Simulation summary

At the HSE06 ΔSCF on r²SCAN+rVV10 geometries level, an N atom (in C2CoNO3; bonded to O and Co) of the adsorbed product of the step Co(CO)3(NO) → Co(CO)2(NO)* + CO on NH2/NH-terminated β-Si3N4(0001) with 6.0 NH2 nm⁻² and 6.0 NH nm⁻² (θ = 0.67 nm⁻²) (remark: its lab check passed, but had no case like this; the product may have lower forms; less sure, as electrons probably drifted into a level that the hole pulls down) shows a BE(N 1s) relative to E_vac of the surface prior to adsorption (single-line experimental calibration) of 405.42 eV and an EB(N 1s) − EB(substrate N 1s) of 4.99 eV. At the r²SCAN+rVV10 level, the reaction Zr(NMe2)3* + F* + Ga(NMe2)3(g) → Zr(NMe2)4* + GaF(NMe2)2(g) at a top Zr atom (originally bonded to 6 F) on a-ZrF4 (1.39 nm² surface cell) (remark: not checked against measurements; a state may be metastable; one site of one small amorphous model) shows a ligand-uptake reaction energy of 1.55 eV.